Simulation summary

compound, space group, case, functional, remark, result, experimental value
Zn2Ge, Fm-3m, -, WC, -, density of states N(E) averaged over approximately EF ± 0.2 eV 0.217 states/eV per atom; average Fermi velocity 10.32 10⁵ m/s, -
LiPtAgGa, F-43m, -, DFT (LDA), -, density of states N(E) averaged over approximately EF ± 0.2 eV 0.315 states/eV per atom; average Fermi velocity 10.15 10⁵ m/s, -
TiNbSe₄, R3̄m, -, DFT (LDA), -, density of states N(E) averaged over approximately EF ± 0.2 eV 0.779 states/eV per atom, -
Ta₂NbMoP₄, P3m1, -, AM05, -, density of states N(E) averaged over approximately EF ± 0.2 eV 0.314 states/eV per atom, -
FeB₄ (iron tetraboride), Pnnm, under an applied pressure of 5 GPa, DFT (LDA), -, density of states N(E) averaged over approximately EF ± 0.2 eV 0.329 states/eV per atom, -
Cu₄SnAs₄, P4̄3m, -, r2SCAN+D3(BJ), -, density of states N(E) averaged over approximately EF ± 0.2 eV 0.474 states/eV per atom, -
MnP-type nickel monosilicide, Pnma, -, DFT-PBEsol, -, density of states N(E) averaged over approximately EF ± 0.2 eV 0.244 states/eV per atom, -
fcc palladium, -, under an applied pressure of 5 GPa, LDA (VWN), -, density of states N(E) averaged over approximately EF ± 0.2 eV 2.067 states/eV per atom; average Fermi velocity 3.104 10⁵ m/s; isotropically averaged Drude plasma energy 7.683 eV; directionally averaged resistivity–mean free path product 3.941 10⁻¹⁶ Ω m², Pd (Fm-3m) at ambient pressure: plasma energy 5.5 eV
WIrO₄, Cmmm, -, PW91, -, density of states N(E) averaged over approximately EF ± 0.2 eV 0.291 states/eV per atom, -
Co₅Pt₃Ni₂, P4/mmm, -, DFT-PBE, -, density of states N(E) averaged over approximately EF ± 0.2 eV 1.281 states/eV per atom; spin polarization near the Fermi level -71.56 %; highest spin magnetic moment among all atomic sites 1.820 μB, -
LaNbS₄, Cm, under an applied pressure of 0.5 GPa, DFT (LDA), doubtful, density of states N(E) averaged over approximately EF ± 0.2 eV 0.367 states/eV per atom, -
CoNi3, P63/mmc, -, DFT-PBEsol, -, density of states N(E) averaged over approximately EF ± 0.2 eV 1.535 states/eV per atom; spin polarization near the Fermi level -78.82 %; highest spin magnetic moment among all atomic sites 1.712 μB; ΔE relative to Cmmm 10.82 meV atom⁻¹, "CoNi3 (Fm-3m): ordered moment 1.9 μB (for Co, neutron diffraction)"